With r2SCAN+D3(BJ)-ATM, we obtain for the rubidium silver rhodium hydride Rb2AgRhH6 (space group P-3m1, trigonal) a directional harmonic mean hole mass ⟨1/mh*⟩⁻¹ of 1.407 m0.
With PBEsol, we obtain for the cadmium silver zirconium sulfide CdAg2ZrS4 (space group I-4, tetragonal) (remark: without LO-TO splitting) a maximum zone-center phonon frequency (no LO-TO splitting) of 359 cm^-1.